Simulation summary

| Compound | Symmetry | Functional | Bulk modulus [GPa] |
|---|---|---|---|
| C₂N₇Nb₃Zr₆ | P-6m2, no. 187 | DFT-r2SCAN | 273 |